First-principles data

* clean Pd(111) surface, surface Pd atom (bonded to 9 Pd, and to Mo of the adsorbate; 0.1 Å above the adsorbate-free surface's top heavy atom) beside intact adsorbed MoO2Cl2, coverage 0.95 per nm²: PBEsol ΔSCF on r²SCAN+rVV10 geometries (remark: its lab check passed, but had no case like this; at best metastable, as a reacted form is lower) Pd 3d5/2 core-level binding energy relative to EF (calibrated against one experimental peak) 335.63 eV, ΔBE(Pd 3d5/2) vs. the substrate peak 0.54 eV